* a-In-Ga-O (cation ratio In:Ga = 1:2), Ga atom (bonded to 5 O; 3.24 Å from the defect) at an O vacancy holding two H (charge 0; as two H on metals; the missing O was bonded to 1 In and 2 Ga; nearest metals Ga at 1.9 Å, In at 2.4 Å, In at 3.1 Å, Ga at 3.3 Å and Ga at 3.4 Å): LAK on r2SCAN geometries (remark: such values missed their lab check; a learned potential made the glass; includes a lasting rearrangement of the glass) ⁷¹Ga C_Q -10.1 MHz
* missing O atom near the interface of amorphous Al<sub>2</sub>O<sub>3</sub> with amorphous InGaZnO<sub>4</sub>, 1.4 Å into the amorphous Al2O3 from interface 2, total charge 0, reaction: the O vacancy + H2 → 2 H on its cations: r2SCAN+rVV10 (remark: one path at one site in one model; not checked against measurements) activation barrier in the forward direction 1.30 eV, reverse energy barrier 1.94 eV, total-energy change from initial to final state -0.64 eV
* B–O bond cleavage in BF<sub>2</sub>-OSi(OH)<sub>3</sub> (a borosilicate glass cluster model) by HF in aqueous solution, plus 3 explicit H2O, etchant conc. 1 M, proceeding associatively: LC-ωPBE-D3(BJ)/SMD//B3LYP-D4 (remark: this method missed its lab check; the change with temperature is unreliable; rough, as its top isn't a saddle) log10 of the Eyring rate constant per bond (s⁻¹) at 80 °C and 1 M etchant -0.7
* the reaction Mo(C6H6)2* → Mo(C6H6)* + C6H6* on Mo(110) precovered with 4.6 H per nm², 1.75 nm² cell: RPBE//rev-vdW-DF2 (remark: a lower path, on which other bonds change too, may exist; the path may rise further; only an estimate, as no saddle converged) E<sub>a</sub> from the adsorbed reactant 0.91 eV